Calculated properties

[PBE] AlTa4C3 MAX phase: density ρ = 12.64 g/cm3, decomposition energy ΔEd (compound minus competing phases) = 0 meV per atom, cohesive energy Ec = 8.03 eV/atom, total DOS at the Fermi energy = 0.35 per eV per atom; vs measured: density 13.18 g/cm³
[r²SCAN+rVV10] AgLiO2 (C2/m): ΔHf = -0.89 eV/atom
[r²SCAN+U] Li2CrF6 (P42/mnm): density ρ = 3.26 g/cm3, decomposition energy ΔEd (compound minus competing phases) = -51 meV per atom
[r2SCAN] Na4(CO3)F2 (C2): clamped-ion permittivity ε∞ computed with the r2SCAN functional = 2.01
[r²SCAN+rVV10] K2F5 (C2/m): modulus of rigidity = 10 GPa, elastic modulus = 26 GPa
[r2SCAN] PdTl2BrF3 (Amm2): net magnetic moment μ = 0.00 μ_B/atom
[HSE06] GaLa2KS5 (I4/mcm): theoretical Eg^dir = 1.92 eV
[r2SCAN] GaLiO2 (P41212), metal: Li, role: anode: V_avg (vs. Li, lower cutoff 0.05 V) = 0.80 V, gravimetric Li capacity (0.05 V lower cut-off) = 1233 mAh/g, ΔV/V0 after Li uptake to a lower cutoff of 0.05 V = 110 %
[HSE06] CsNaSnAs2 (I-4m2): theoretical Eg^dir = 0.43 eV
[r2SCAN] LiLa(CN2)2 (P21/m): density ρ = 3.67 g/cm3, decomposition energy ΔEd (compound minus competing phases) = -4 meV per atom, cohesive energy Ec = 5.86 eV/atom
[r²SCAN+rVV10] ReCs2Cl4F2 (C2/m): average volume per atom = 26.0 Å³ per atom
[r2SCAN] YLuO2Cl2 (Pmmn): density ρ = 5.27 g/cm3, decomposition energy ΔEd (compound minus competing phases) = 65 meV per atom, cohesive energy Ec = 6.11 eV/atom
[r2SCAN] ZrOsB (P-62m): ΔHf = -0.70 eV/atom
[r2SCAN] VNaTeO6 (P3): net magnetic moment μ = 0.00 μ_B/atom
[HSE06] Al2RaO4 (I-4): theoretical Eg^dir = 5.37 eV, density ρ = 4.91 g/cm3
[r²SCAN+rVV10] InPtI7 (P-1), spin-unpolarized: ΔHf = -0.31 eV/atom
[r2SCAN] TiMnSi (P-62m): ΔHf = -0.67 eV/atom
[PBEsol] Ni6Mg2B (Fm-3m): net magnetic moment μ = 0.00 μ_B/atom
[r2SCAN] InPt2ScLu (Imm2): average volume per atom = 20.1 Å³ per atom
[PBE] IrTa2B6 (P-6m2), spin-unpolarized: average volume per atom = 9.7 Å³ per atom
[PBE] Sn2Ti2Ce2N (I4/mmm): density ρ = 6.90 g/cm3, decomposition energy ΔEd (compound minus competing phases) = 59 meV per atom, cohesive energy Ec = 5.27 eV/atom, total DOS at the Fermi energy = 2.14 per eV per atom
[r²SCAN+rVV10] AgCs2PS4 (I-4): theoretical band gap = 2.61 eV
[r²SCAN, of the electrons alone] Ac2BaSi2O8 (R-3m): refraction index = 1.910, birefringence δ = 0.020
[r2SCAN] TmAu3 (Pmmn): Tm d-projected density of states at the Fermi level = 0.56 per eV per Tm atom
[PBE] Ba2XeO6 (P-3m1): net magnetic moment μ = 0.00 μ_B/atom
[r²SCAN+rVV10] MgK2Br4 (Cmmm): bulk modulus B = 15 GPa
[PBEsol, harmonic] LiLaTiO4 (I-4): softest optical mode frequency at q = 0 in GGA-PBEsol (negative if unstable) = 156 cm-1, highest Γ-point phonon frequency without LO-TO splitting (PBEsol) = 722 cm-1, lowest phonon frequency at cell-doubling q-points (PBEsol, negative if imaginary) = 65 cm-1, PBEsol minimum phonon frequency ω_min (negative if imaginary, otherwise set to 0) = 0 cm-1, upper edge of the PBEsol phonon spectrum = 812 cm-1, average phonon wavenumber in GGA-PBEsol = 361 cm-1
[PBE] ReOsIr2 (Cmcm), no spin: bulk modulus B = 377 GPa
[PBEsol] U3NiRu2Al3 (P-62m): PBEsol bandgap without the f bands for the valence state in the Hubbard-I approximation = 0.0 eV
[HSE06] InSc2KS4 (P2/m): theoretical band gap = 1.41 eV
[r²SCAN+U, with Eu²⁺ and U = 5 eV] Pb2EuCaLi4 (P4/mmm), U: 5, valence: 2: energy position of the topmost occupied 4f state from r²SCAN+U = -2.3 eV, position of the lowest unoccupied 4f level (r2SCAN+U) = 7.8 eV
[AFQMC on cohesion (with the RPA's size correction)] CuAu-ordered GaCuS2 (P-4m2): AFQMC atomization energy per atom = 3.88 eV/atom, correlation fraction of the cohesive energy (E_coh^corr/E_coh) = 45 %